r²SCAN gives Sc5PtIn4 in P4/mmm an a-axis length of 3.257 Å, a lattice constant c of 20.22 Å, a calculated density of 6.803 g/cc, a mean nearest-neighbour distance of 3.031 Å and a closest atom–atom distance of 2.827 Å.

PBEsol gives the (110) surface plane of Ti2CrCo intermetallic in Fm-3m, cubic (8.4 Å thick film) a net magnetization of 0.4 Bohr magnetons per atom.

r²SCAN gives the (010) surface plane of YScInN3 (yttrium scandium indium nitride) in Pmmn, orthorhombic (11.8 Å thick film) an ionization potential of 3.9 eV.

HSE06 gives Fe3Co2Pt4Ni in Pmm2 a calculated band gap of 0.0 eV.